Task: estimate the r2SCAN result for a neutral vacant N site (VN) (next to 3 Ge and 1 Zr) in Zr3Ge3N8 (Imm2) (28-atom cell, from the pure elements).
Answer: defect formation energy 1.70 eV

Task: estimate the PBEsol+DMFT result for Al at the Rh position (AlRh) in NbRh3 (Pm-3m) (16.7% Al).
Answer: largest long-lived d-shell local moment in the paramagnetic state 0.125 Bohr magnetons and largest instantaneous d-electron local moment 1.713 Bohr magnetons

Q: What does GAM give for a neutral Pt-on-Au antisite (PtAu) in Ca2PtAu (Amm2) (24-atom cell, from the pure elements) (remark: doubtful: it includes the strain energy of another functional's geometry)?
A: The defect formation energy is -0.38 eV.

Task: estimate the OFR2 result for the (110) facet of ScAgZn2 (Fm-3m) (18.0 Å film).
Answer: electronic density of states near the Fermi level (within about 0.2 eV) 0.393 states/eV per atom